We ran HISS on Si<sub>6</sub>GeCSn<sub>4</sub> (C2) and found that its volume is 22.2 Å³ per atom. We ran DFT-r2SCAN on MgGa<sub>2</sub>Te<sub>4</sub> (magnesium gallium telluride) (R-3m) and found that its calculated band gap is 0.30 eV.